transition-state theory on HSE06-D3(BJ)//r2SCAN+rVV10 with a CCSD(T) cluster correction predicts that the reaction GeCl4(g) → GeCl3* + Cl* (dissociative adsorption) at two bonded surface atoms (bare Si and bare Si) on otherwise H-passivated Si(110) surface (1.25 nm² cell) (remark: r2SCAN+rVV10 missed its lab check on barriers) has a log₁₀ of the rate of crossing the barrier from the gas, per free site, in s⁻¹, at p = 1 Torr and T = 400 °C of 2.6, a log₁₀ of the rate of crossing the barrier from the gas, per free site, in s⁻¹, at p = 1 Torr and T = 600 °C of 2.4, a log₁₀ of the rate of crossing the barrier from the gas, per free site, in s⁻¹, at p = 1 Torr and T = 800 °C of 2.3, a log₁₀ of the rate of crossing the barrier from the gas, per free site, in s⁻¹, at p = 1 Torr and T = 1000 °C of 2.3, a log₁₀ of the first-order rate constant for reaction from the adsorbed state, in s⁻¹, at 400 °C of 10.5 and a log₁₀ of the first-order rate constant for reaction from the adsorbed state, in s⁻¹, at 600 °C of 10.9.